HSE12s run on ordered Mg₀.₂₅Zn₀.₇₅Pd (#123) finished: density of states N(E) averaged over approximately E_F ± 0.4 eV = 0.201 states/eV per atom
DFT (PBEsol) run on SrLa₂SnO₆ (#14), In-for-Sn substitution (In_Sn), 1-in-4 replacement finished: substitution energy = 1.51 eV
HSE06 hybrid DFT run on Pd₂Ge₂S₄TeSe (#8) (remark: doubtful: it includes the strain energy of another functional's geometry) finished: ΔE_f = -0.42 eV/atom
SOGGA run on In₃SbSe₂ (#139), neutral In-on-Se antisite (In_Se), 30-atom cell, μ_i = μ_i(pure element) (remark: doubtful: it includes the strain energy of another functional's geometry) finished: formation enthalpy = 1.25 eV
DFT-LDA run on RbMnP (100) (#129), 13.4 Å thick film finished: E_vac − E_F = 2.28 eV
HSE06 hybrid DFT run on NiZn₂Al₆ (10-10) (#189), 6.0 Å thick film (remark: doubtful: it includes the strain energy of another functional's geometry) finished: E_surf = 0.90 J m⁻²
r2SCAN meta-GGA run on Ba₂Mn₂Al₅In (#139) finished: Debye temperature from elastic constants = 370.7 K
DFT-LDA run on TaIr (P4/mmm) finished: density of states N(E) averaged over approximately E_F ± 0.2 eV = 0.701 states/eV per atom, average Fermi velocity = 6.672 10⁵ m/s
DFT (PBEsol) run on rubidium copper trichloride (#15), neutral Cl vacancy (V_Cl) (site 2 of 3), simulation box of 40 atoms finished: maximum change in position of a host atom = 0.764 Å
EAM (force field) run on PdAuCu₃ (#15) finished: volume = 13.6 Å3/atom
HSE06 hybrid DFT run on Na2ZnTiSSe3 (Cm) finished: lattice constant a = 7.528 Å, b lattice parameter = 7.983 Å, length of lattice vector c = 6.791 Å, calculated density = 3.632 g/cc, mean nearest-neighbor separation = 2.496 Å, average distance between Ti and its 4 nearest neighbours = 2.353 Å
DFT (PBEsol) run on MnNiSn (11-20) (#194), 4.3 Å thick film finished: density of states N(E) averaged over approximately E_F ± 0.2 eV = 0.818 states/eV per atom, spin polarization near the Fermi level = -39.14 %, highest spin moment of any atom = 3.403 Bohr magnetons
MACE-MPA-0 (machine-learned potential) run on HfCoGe (Pnma), (100) surface, 9.6 Å film finished: E_surf = 2.19 J m⁻²
r2SCAN+D3(BJ) run on BaIrSnGe (#129) finished: density of states N(E) averaged over approximately E_F ± 0.4 eV = 0.378 states/eV per atom
HSE06 hybrid DFT run on CdHg₂Zn₂Se₅ (010) (#44), 4.2 Å thick film finished: ionisation energy = 5.88 eV
EAM (force field) run on MgPd₃Au₃ (#176) finished: shear modulus (VRH average) = 31.31 GPa, E_Hill = 87.96 GPa, c11 = 197.9 GPa, c12 = 139.7 GPa, c13 = 118.0 GPa, c33 = 237.6 GPa
r2SCAN meta-GGA run on Ir2Co3 (I4/mmm), (110) surface, 7.5 Å film finished: density of states N(E) averaged over approximately E_F ± 0.2 eV = 0.981 states/eV per atom, spin polarization near the Fermi level = -44.70 %, highest spin moment of any atom = 2.135 Bohr magnetons
PET-OMat-S (machine-learned potential) run on Heusler Co2MnGa (Fm-3m), Mo substituting for Co, 1 in 16 finished: substitution energy = 1.14 eV
HSE06 hybrid DFT run on BaPt (11-20) (#194), 5.0 Å thick film (remark: doubtful: it includes the strain energy of another functional's geometry) finished: E_surf = 0.48 J m⁻²
PET-OMat-S (machine-learned potential) run on ReCr₅ (#2) finished: shear modulus (VRH average) = 119.9 GPa, E_Hill = 307.5 GPa, Poisson's ratio (Hill) = 0.283, polycrystalline longitudinal elastic wave velocity v_l = 6.259 km/s, transverse wave speed c_T in a polycrystalline solid = 3.445 km/s, Debye temperature from elastic constants = 496.2 K
rVV10 run on TaSnS4 (P21/m), sheet, 2 layers finished: E_vac − E_F = 5.76 eV
r2SCAN+SOC run on WRh₃ (#59) (remark: doubtful: it includes the strain energy of another functional's geometry) finished: ΔE_f = -0.26 eV/atom
PET-OMat-S (machine-learned potential) run on NbPd₂Al₃ (#123) finished: frequency of the lowest Γ-point optical mode (negative values denote imaginary frequencies) = 81.59 cm^-1
HSE06 hybrid DFT run on ZrTa₂Si₂ (101) (#127), 9.3 Å thick film finished: E_vac − E_F = 3.75 eV
r2SCAN+SOC run on La4PoTe3 (Pm-3m), Sn substituting for Po, 1 in 4 (remark: doubtful: it includes the strain energy of another functional's geometry) finished: substitution energy = 0.32 eV
r2SCAN meta-GGA run on VMn2Al5 (I4/mmm), Re substituting for Mn, 1 in 8 (remark: doubtful) finished: density of states N(E) averaged over approximately E_F ± 0.4 eV = 0.414 states/eV per atom, spin polarization near the Fermi level = -23.86 %, total spin moment per cell = 17.83 Bohr magnetons, highest spin moment of any atom = 3.019 Bohr magnetons
DFT (PBEsol) run on ZrTi₂Sn₂Se₁₀, neutral Ti vacancy (V_Ti) in a sheet, simulation box of 30 atoms (remark: doubtful) finished: total spin moment per cell = 1.958 Bohr magnetons
r2SCAN+SOC run on ThFeH₆ (#166), Y-for-Th substitution (Y_Th), 1-in-4 replacement finished: calculated width of the largest electronic gap close to E_F = 1.137 eV, calculated ε(lowest unoccupied) − ε(highest occupied) = 0.000 eV
DFT (PBEsol) run on Mg₃RhCu₂ (110) (#123), 4.4 Å thick film finished: density of states N(E) averaged over approximately E_F ± 0.2 eV = 0.586 states/eV per atom
HSE03 run on VPdTe₄ (#8) finished: magnetization M = 0.20 μB per atom
HSE06 hybrid DFT run on Sc₂Mn₂FeCo₃C₂ (#69) (remark: doubtful: it includes the strain energy of another functional's geometry) finished: energy of mixing ΔE_mix (reference states: ScMnCo₂C and ScMnFe₂C, both in space group P4/mmm) = 17.38 meV/atom
PBEsol+D3 run on ordered Cd₀.₅Zn₀.₅S (010) (#8), 5.9 Å thick film (remark: doubtful: it includes the strain energy of another functional's geometry) finished: E_surf = 0.74 J m⁻²